{"formula": "cubic SiC", "sg": "F-43m, #216", "case": "P substituting for Si at the Si-core Lomer edge dislocation, Burgers vector 1/2⟨110⟩, line along ⟨110⟩, glide plane (001), core structure: 5/7 ring, one defect per 12.3 Å of line", "xc": "HSE06 on r²SCAN geometries", "remark": "the same calculation in r2SCAN missed its lab check in Si; the crystal between the cell's cores is strongly sheared", "binding energy to the dislocation (positive if they attract, Fermi level 0.34 eV above the valence band) [eV]": 0.80, "binding energy to the dislocation (positive if they attract, Fermi level 2.18 eV above the valence band) [eV]": 0.80}
{"formula": "cubic Ta", "sg": "Im-3m, #229", "case": "substitutional Ar (Ta site) at the mixed-character 1/2⟨111⟩ dislocation with 71° between line and Burgers vector, 1/2⟨111⟩(110) slip system, dislocation line along ⟨111⟩, one defect every 8.5 Å along the dislocation", "xc": "DFT-PBEsol", "remark": "the same calculation in r2SCAN missed its lab check", "binding energy to the dislocation (positive if they attract) [eV]": 1.05}
{"formula": "GaAs", "sg": "F-43m", "case": "Au on Ga's site at the As core of the Lomer edge dislocation, Burgers vector 1/2⟨110⟩, line along ⟨110⟩, glide plane (001), core structure: 5/7 ring, one defect per 16.0 Å of line", "xc": "DFT-r2SCAN", "remark": "this method missed its lab check in Si; the clean dislocation would itself be charged; includes the potential of a charged line, which depends on the cell; the crystal between the cell's cores is strongly sheared", "binding energy to the dislocation (positive if they attract, Fermi level 47% of the way up the gap, charge -2 at the core and -1 in the bulk) [eV]": 1.65}
{"formula": "cubic InP", "sg": "F-43m, #216", "case": "V_P at the In core of the perfect 60° dislocation, Burgers vector 1/2⟨110⟩, line along ⟨110⟩, glide plane (111), core structure: glide set, with a 5/7 ring and a single period, one defect per 16.7 Å of line", "xc": "DFT-r2SCAN", "remark": "this method missed its lab check in Si; includes the potential of a charged line, which depends on the cell", "binding energy to the dislocation (positive if they attract, charge +1) [eV]": 1.04, "binding energy to the dislocation (positive if they attract, charge -1) [eV]": 1.69}
{"formula": "hexagonal Zr", "sg": "P63/mmc, #194", "case": "interstitial nitrogen at the prism-plane ⟨a⟩-type edge dislocation, 1/3⟨11-20⟩(1-100) slip system, line direction ξ = [0001], 1 defect per 10.2 Å of line length", "xc": "r²SCAN on PBEsol geometries", "remark": "this method missed its lab check in other metals", "binding energy to the dislocation (positive if they attract) [eV]": 0.11}
{"formula": "cubic GaP", "sg": "F-43m, #216", "case": "Ni_Ga at the P core of the perfect 60° dislocation, Burgers vector 1/2⟨110⟩, line along ⟨110⟩, glide plane (111), core structure: glide set, with a 5/7 ring and a single period, one defect per 15.4 Å of line", "xc": "DFT-r2SCAN", "remark": "this method missed its lab check in Si", "binding energy to the dislocation (positive if they attract, charge 0) [eV]": 0.99}
{"formula": "hexagonal AlN", "sg": "P63mc, #186", "case": "interstitial N at the threading screw (c-type) dislocation, b = [0001], u = [0001], lowest-energy core of those found, linear defect density 1/(10.0 Å)", "xc": "HSE06 on r²SCAN geometries", "remark": "the same calculation in r2SCAN missed its lab check in Si", "binding energy to the dislocation (positive if they attract, Fermi level 1.8 eV above the valence band) [eV]": 5.24, "binding energy to the dislocation (positive if they attract, Fermi level 3.94 eV above the valence band) [eV]": 5.00}
{"formula": "cubic CdTe", "sg": "F-43m, #216", "case": "S substituting for Te at the Cd core of a 30° Shockley partial, Burgers vector 1/6⟨112⟩, line along ⟨110⟩, glide plane (111), core structure: glide set, unreconstructed, one defect per 18.5 Å of line", "xc": "HSE06 on r²SCAN geometries", "remark": "the same calculation in r2SCAN missed its lab check in Si", "binding energy to the dislocation (positive if they attract, Fermi level 0.38 eV above the valence band) [eV]": 0.14, "binding energy to the dislocation (positive if they attract, Fermi level 1.46 eV above the valence band) [eV]": 0.14}
{"formula": "cubic AlAs", "sg": "F-43m, #216", "case": "beryllium on the aluminum sublattice at the Al-core 90° Shockley partial dislocation, Burgers vector 1/6⟨112⟩, line along ⟨110⟩, glide plane (111), core structure: glide set, with the double-period reconstruction, one defect per 16.1 Å of line", "xc": "DFT-r2SCAN", "remark": "this method missed its lab check in Si; includes the potential of a charged line, which depends on the cell", "binding energy to the dislocation (positive if they attract, Fermi level 0.78 eV above the valence band) [eV]": 0.95, "binding energy to the dislocation (positive if they attract, Fermi level 1.29 eV above the valence band) [eV]": -0.07}
{"formula": "cubic Au", "sg": "Fm-3m, #225", "case": "Mg_Au at the 60° 1/2⟨110⟩ dislocation, 1/2⟨110⟩(111) slip system, dislocation line along ⟨110⟩, one defect every 8.7 Å along the dislocation", "xc": "r²SCAN on PBEsol geometries", "remark": "this method missed its lab check in other metals", "binding energy to the dislocation (positive if they attract) [eV]": 0.01}
{"formula": "Ge", "sg": "Fd-3m", "case": "interstitial Ag at the 90° Shockley partial, Burgers vector 1/6⟨112⟩, line along ⟨110⟩, glide plane (111), core structure: glide set, with the double-period reconstruction, one defect per 16.1 Å of line", "xc": "dielectric-dependent r²SCAN hybrid on r²SCAN geometries", "remark": "the same calculation in r2SCAN missed its lab check in Si; an electronic state is unsure", "binding energy to the dislocation (positive if they attract, charge +1) [eV]": 0.96}
{"formula": "hexagonal GaN", "sg": "P63mc, #186", "case": "zinc on the gallium sublattice at a threading screw dislocation with b = [0001], b = [0001], u = [0001], lowest-energy core of those found, linear defect density 1/(10.4 Å)", "xc": "HSE06 on r²SCAN geometries", "remark": "the same calculation in r2SCAN missed its lab check in Si", "binding energy to the dislocation (positive if they attract, Fermi level at mid-gap, charge +1 at the core and -1 in the bulk) [eV]": 1.17, "binding energy to the dislocation (positive if they attract, charge +1) [eV]": 4.14, "binding energy to the dislocation (positive if they attract, charge -1) [eV]": 0.71}
{"formula": "cubic Si", "sg": "Fd-3m, #227", "case": "substitutional Cd on the Si site at the 30° Shockley partial dislocation, Burgers vector 1/6⟨112⟩, line along ⟨110⟩, glide plane (111), core structure: glide set, with its core atoms paired along the line, one defect per 15.4 Å of line", "xc": "HSE06 on r²SCAN geometries", "remark": "the same calculation in r2SCAN missed its lab check", "binding energy to the dislocation (positive if they attract, Fermi level 0.16 eV above the valence band) [eV]": 1.25, "binding energy to the dislocation (positive if they attract, Fermi level 1.11 eV above the valence band) [eV]": 0.70}
{"formula": "cubic Al", "sg": "Fm-3m, #225", "case": "Al-site Ir impurity at the edge dislocation (b = 1/2⟨110⟩), 1/2⟨110⟩(111) slip system, dislocation line along ⟨112⟩, one defect every 9.8 Å along the dislocation", "xc": "DFT-PBEsol", "remark": "the same calculation in r2SCAN missed its lab check", "binding energy to the dislocation (positive if they attract) [eV]": 0.29}
{"formula": "cubic BP", "sg": "F-43m, #216", "case": "P_B at the P core of the 30° Shockley partial dislocation, Burgers vector 1/6⟨112⟩, line along ⟨110⟩, glide plane (111), core structure: glide set, with its core atoms paired along the line, one defect per 12.8 Å of line", "xc": "DFT-r2SCAN", "remark": "this method missed its lab check in Si", "binding energy to the dislocation (positive if they attract, Fermi level 0.15 eV above the valence band) [eV]": 0.22, "binding energy to the dislocation (positive if they attract, Fermi level 1.15 eV above the valence band) [eV]": 1.56}
{"formula": "ZnSe", "sg": "F-43m", "case": "N on Se's site at the Zn core of the 30° Shockley partial, Burgers vector 1/6⟨112⟩, line along ⟨110⟩, glide plane (111), core structure: glide set, unreconstructed, one defect per 16.0 Å of line", "xc": "DFT-r2SCAN", "remark": "this method missed its lab check in Si; includes the potential of a charged line, which depends on the cell", "binding energy to the dislocation (positive if they attract, charge -1) [eV]": 0.83}
{"formula": "cubic C", "sg": "Fd-3m, #227", "case": "substitutional Si on the C site at the interstitial-type Frank partial dislocation, Burgers vector 1/3⟨111⟩, line along ⟨110⟩, fault plane (111), core structure: 5/7 ring, with every atom fourfold, one defect per 10.1 Å of line", "xc": "HSE06 on r²SCAN geometries", "remark": "the same calculation in r2SCAN missed its lab check in Si", "binding energy to the dislocation (positive if they attract, charge 0) [eV]": 3.41}
{"formula": "BAs", "sg": "F-43m", "case": "O on As's site at the B core of the 90° Shockley partial, Burgers vector 1/6⟨112⟩, line along ⟨110⟩, glide plane (111), core structure: glide set, with the double-period reconstruction, one defect per 13.5 Å of line", "xc": "HSE06 on r²SCAN geometries", "remark": "the same calculation in r2SCAN missed its lab check in Si; includes the potential of a charged line, which depends on the cell; an electronic state is unsure", "binding energy to the dislocation (positive if they attract, Fermi level 0.13 eV above the valence band) [eV]": 2.64, "binding energy to the dislocation (positive if they attract, Fermi level 0.98 eV above the valence band) [eV]": 2.10}
{"formula": "GaSb", "sg": "F-43m", "case": "C on Sb's site at the Sb core of the 90° Shockley partial, Burgers vector 1/6⟨112⟩, line along ⟨110⟩, glide plane (111), core structure: glide set, with the double-period reconstruction, one defect per 17.3 Å of line", "xc": "HSE06 on r²SCAN geometries", "remark": "the same calculation in r2SCAN missed its lab check in Si; includes the potential of a charged line, which depends on the cell; an electronic state is unsure", "binding energy to the dislocation (positive if they attract, Fermi level 0.1 eV above the valence band) [eV]": 0.98, "binding energy to the dislocation (positive if they attract, Fermi level 0.58 eV above the valence band) [eV]": 0.98}
{"formula": "cubic BN", "sg": "F-43m, #216", "case": "Ti substituting for B at an undissociated screw dislocation, 1/2⟨110⟩ Burgers vector, ⟨110⟩ line direction, most stable core configuration found, defect spacing 10.2 Å along the line", "xc": "DFT-r2SCAN", "remark": "this method missed its lab check in Si", "binding energy to the dislocation (positive if they attract, Fermi level 1.66 eV above the valence band) [eV]": 2.35, "binding energy to the dislocation (positive if they attract, Fermi level 3.68 eV above the valence band) [eV]": 2.70}
{"formula": "cubic Nb", "sg": "Im-3m, #229", "case": "S_i at the pure edge dislocation, b = (1/2)⟨111⟩,, 1/2⟨111⟩(110) slip system, dislocation line along ⟨112⟩, one defect every 8.0 Å along the dislocation", "xc": "RPBE on PBEsol geometries", "remark": "the same calculation in r2SCAN missed its lab check in other metals", "binding energy to the dislocation (positive if they attract) [eV]": 1.19}
{"formula": "cubic Fe", "sg": "Im-3m, #229", "case": "Fe-site Ni impurity at the screw dislocation (b = 1/2⟨111⟩), slip vector 1/2⟨111⟩, line sense along ⟨111⟩, one defect per 7.4 Å of dislocation length", "xc": "RPBE", "remark": "the same calculation in r2SCAN missed its lab check; functionals differ widely in iron", "binding energy to the dislocation (positive if they attract) [eV]": 0.12}
{"formula": "Cu", "sg": "Fm-3m", "case": "Os on Cu's site at the 1/2⟨110⟩ 60° dislocation, Burgers vector 1/2⟨110⟩, line along ⟨110⟩, glide plane (111), one defect per 7.6 Å of line", "xc": "RPBE on PBEsol geometries", "remark": "the same calculation in r2SCAN missed its lab check", "binding energy to the dislocation (positive if they attract) [eV]": 0.00}
{"formula": "Pt", "sg": "Fm-3m", "case": "Ag on Pt's site at the 1/2⟨110⟩ edge dislocation, Burgers vector 1/2⟨110⟩, line along ⟨112⟩, glide plane (111), one defect per 9.6 Å of line", "xc": "DFT-PBEsol", "remark": "the same calculation in r2SCAN missed its lab check in other metals", "binding energy to the dislocation (positive if they attract) [eV]": 0.26}